According to r²SCAN, the recoil ejection of F from the surface of surface formed when 12.5 F atoms per nm² are added to clean Ge(100) with p(2×2) dimer buckling (topmost F, bonded to 1 surface Ge atom, initial velocity along the outward normal, 1.28 nm² supercell, T = 0 K) has a bond length d_F–Ge to the substrate before the impulse of 1.73 Å and a q_Bader of the kicked F (before the kick) of -0.63 e.